DFT results

SrYCo$_{4}$C$_{4}$ [F222] (lattice parameters set to SrYIr$_{4}$C$_{4}$ values) was studied in DFT (PBEsol) (remark: doubtful), where its average nearest-neighbor distance ⟨d$_{NN}$⟩ equals 2.223 Å. A 2D sheet of HfZrS$_{2}$Se$_{2}$ (in-plane strain: +1.5%, biaxial) was studied in SevenNet-l3i5 (machine-learned potential), where its ΔE vs. the undeformed cell equals 4.379 meV atom⁻¹ and its mean in-plane 2D stress (positive = tensile) equals 1.129 N/m.